Simulation summary

At the LDA level, monoclinic Mo3ReSe4Te4 (space group Pm) shows a calculated energy gap of 0.00 eV.